{"compound": "monoclinic NbWGe2Si2", "space_group": "C2/m", "system": "(100) surface, film 16.3 angstroms in thickness", "method": "r²SCAN", "surface energy σ [J/m2]": 1.73}
{"compound": "tetragonal Hf2RuNi", "space_group": "P4/mmm", "method": "PET-OMat-S (machine-learned potential)", "lowest ω_opt(Γ) (< 0 if imaginary) [cm^-1]": 78.10}
{"compound": "Y2C2IBr", "space_group": "Cm", "method": "LDA", "density of electronic states g(E) within roughly 0.2 eV on either side of the Fermi level [states/eV per atom]": 0.281}
{"compound": "Zn2Zr4NiPdIn2", "space_group": "Amm2", "method": "SCAN", "density of electronic states g(E) within roughly 0.4 eV on either side of the Fermi level [states/eV per atom]": 0.580}
{"compound": "tetragonal Co2ZrSi2", "space_group": "I4/mmm", "system": "neutral Si vacancy (VSi), supercell size: 25 atoms", "method": "PBEsol", "mean outward relaxation of the nearest neighbours around the defect [Å]": -0.147, "maximum displacement of a host atom from its unrelaxed position [Å]": 0.193}
{"compound": "ilmenite-type lithium metaarsenate", "space_group": "R-3", "system": "(11-20) surface, film 9.6 angstroms in thickness", "method": "LDA", "VBM depth below vacuum [eV]": 7.73}
{"compound": "tungstenite (tungsten disulfide)", "space_group": "P6_3/mmc", "system": "neutral S vacancy (VS), supercell size: 24 atoms", "method": "optB88-vdW", "calculated largest spacing between adjacent energy levels near the Fermi level [eV]": 0.438, "calculated HOMO-LUMO gap [eV]": 0.438, "experimental value": "undoped WS2 (P63/mmc): band gap 1.35 eV (indirect, bulk)"}
{"compound": "cubic LuAuSn", "space_group": "F-43m", "system": "(110) surface, film 11.8 angstroms in thickness", "method": "vdW-DF-C09", "density of electronic states g(E) within roughly 0.2 eV on either side of the Fermi level [states/eV per atom]": 0.434}